DFT results

tetragonal Li5Rh2 in P4/mbm, #127; r2SCAN+rVV10; ρ_calc 3.87 g/cm³; atomization energy per atom 2.89 eV/atom; total density of states (TDOS) at E_F 0.207 per eV per atom
Y2PtCu in Fm-3m; DFT-r2SCAN; ρ_calc 8.66 g/cm³; ΔE vs. competing phases 58 meV per atom; atomization energy per atom 5.23 eV/atom; total density of states (TDOS) at E_F 0.60 per eV per atom
monoclinic F12Hg3Rb2Sn2 in C2/m, #12; r2SCAN+rVV10; ρ_calc 6.03 g/cm³; atomization energy per atom 3.58 eV/atom
rhombohedral HgO6Se2Tl2 in R-3m, #166; DFT-r2SCAN; ρ_calc 7.48 g/cm³; ΔE vs. competing phases 3 meV per atom; atomization energy per atom 3.24 eV/atom
monoclinic ClF2NO in Pm, #6; DFT-r2SCAN; ρ_calc 2.16 g/cm³; ΔE vs. competing phases 6 meV per atom; atomization energy per atom 2.62 eV/atom
orthorhombic AlNaSe2 in Pna21, #33; DFT-r2SCAN; ρ_calc 3.25 g/cm³; ΔE vs. competing phases 9 meV per atom; atomization energy per atom 3.65 eV/atom
orthorhombic O2Se in Ama2, #40; r2SCAN+rVV10; ρ_calc 4.41 g/cm³; ΔE vs. competing phases 7 meV per atom; atomization energy per atom 3.55 eV/atom; vs observed: O2Se (selenolite, tetragonal, P42/mbc): density = 4.161 g/cm³ (299 K, X-ray diffraction)
YSbF6 in Pm; DFT-r2SCAN; ρ_calc 5.23 g/cm³; ΔE vs. competing phases 72 meV per atom; atomization energy per atom 4.90 eV/atom
cubic BH4Li in F-43m, #216; DFT-r2SCAN; ρ_calc 0.44 g/cm³; ΔE vs. competing phases 112 meV per atom; atomization energy per atom 3.11 eV/atom; vs observed: BH4Li (Pnma): density = 660 kg/m³ (298 K)
orthorhombic Ag2ClNO3 in Pnma, #62; DFT-r2SCAN; ρ_calc 4.99 g/cm³; ΔE vs. competing phases 1 meV per atom; atomization energy per atom 3.30 eV/atom
trigonal I2Lu2Sn in P-3m1, #164; r2SCAN+rVV10; ρ_calc 7.18 g/cm³; ΔE vs. competing phases 20 meV per atom; atomization energy per atom 4.27 eV/atom; total density of states (TDOS) at E_F 0.05 per eV per atom
rhombohedral Ga3Hg in R-3m, #166; r2SCAN+rVV10; ρ_calc 8.80 g/cm³; ΔE vs. competing phases 132 meV per atom; atomization energy per atom 2.33 eV/atom; total density of states (TDOS) at E_F 0.32 per eV per atom